Formula	Case	Theory	Remark	Interfacial Hf–Ir contact density (Hf in the film, Ir in the electrode) [per nm²]	Shortest distance from a film hafnium atom to an electrode iridium atom [angstrom]	Average Hf(film)–Ir(electrode) contact distance [angstrom]
shorted capacitor of tetragonal (P42/nmc) HfO2 (100) between O-ended IrO2(100) electrodes	8 cation planes thick, clamped to the polar phase's lattice, pseudocubic indices, fourfold axis in the plane along the polar phase's long axis, rutile IrO2 strained to fit the film, abrupt single-domain model, at the wider of its two interfaces	r2SCAN+rVV10	not checked against measurements; the electrode is strained by up to 5.1%; the film didn't stay uniform, so its phase and any polarization are only the starting ones; an electrode reconstructed; the film reconstructed here	15.3	2.79	3.39
a shorted capacitor of tetragonal (P42/nmc) Hf0.5Zr0.5O2 (100) between Ir(110) electrodes	8 cation planes thick, ordered alloy, clamped to the polar phase's lattice, pseudocubic indices, fourfold axis in the plane along the polar phase's long axis, fcc Ir strained to fit the film, abrupt single-domain model, at the narrower of its two interfaces	r2SCAN+rVV10	not checked against measurements; the film reconstructed here	7.6	2.88	3.20